Computed values

According to r2SCAN meta-GGA, MnSiN2 (I-42d) has a density of 4.36 g cm⁻³, an E_hull (compound itself excluded from the hull) of -55 meV per atom and an energy of cohesion of 5.42 eV per atom. When MnSiN2 (β-NaFeO2 type, Pna21) is measured, the density is 4.22 g/cm³ (directly measured, not X-ray).
At the r2SCAN+U+rVV10 level, CdMnCl₄ (Fdd2, orthorhombic) shows a volume per atom of 23.3 A^3/atom.
According to GGA-PBE, KMnF₄ (P1̄, triclinic) has a net spin moment of 0.67 μB/atom.
At the r2SCAN meta-GGA level, Na2CuHgF7 (Imma) shows a net spin moment of 0.00 μB/atom.
At the HSE06 hybrid DFT level, Nd₂CrN₂S (Pmmn, orthorhombic) shows a density of 6.61 g cm⁻³.
According to GGA-PBE, Li₅AuO₄ (C2/m, monoclinic) has a volume per atom of 10.5 A^3/atom.
At the r2SCAN+rVV10 level, Rb₂SiI₆ (Fm3̄m, cubic) shows an E_f of -0.90 eV per atom.
According to r2SCAN meta-GGA, HfGeTe (P4/nmm) has a net spin moment of 0.00 μB/atom.